Computed values

Within DFT (r2SCAN), Ni3ZnNb2O9 (space group P3c1) is found to have a largest local magnetic moment (spin contribution) of 1.670 Bohr magnetons.
Within PBE+U, V2ReOsO8 (space group P2_1/m) is found to have a largest local magnetic moment (spin contribution) of 1.790 Bohr magnetons.
A freestanding sheet of VOBr was studied in LDA+U, where its largest local magnetic moment (spin contribution) equals 1.848 Bohr magnetons.
Within DFT (r2SCAN), NaLuVO4 (space group Pbcm) is found to have a largest local magnetic moment (spin contribution) of 0.950 Bohr magnetons.
HfNb2TiO8 (space group Cmm2) was studied in LAK, where its largest local magnetic moment (spin contribution) equals 0.695 Bohr magnetons.
Within DFT (PBE), V6Ni7Si16 (space group Fm-3m) is found to have a largest local magnetic moment (spin contribution) of 0.000 Bohr magnetons.
LaCeBr6 (space group P-6) (+3% uniaxial strain along [0001]) was studied in DFT (PBE), where its largest local magnetic moment (spin contribution) equals 0.991 Bohr magnetons and its tension-positive uniaxial stress equals 0.647 GPa.
Within LAK, MnSe (space group R-3m) (at a pressure of 4 GPa) is found to have a largest local magnetic moment (spin contribution) of 4.326 Bohr magnetons.